- fluorite CaF2, Pt at the Ca position: HSE06 hybrid DFT (remark: this charge state isn't settled) closest platinum–fluorine distance, charge state +2 1.94 Å, Pt off-site displacement, q = +2 0.01 Å, closest platinum–fluorine distance, charge state +1 1.99 Å, Pt off-site displacement, q = +1 0.00 Å, closest platinum–fluorine distance, charge state 0 1.96 Å, Pt off-site displacement, q = 0 1.22 Å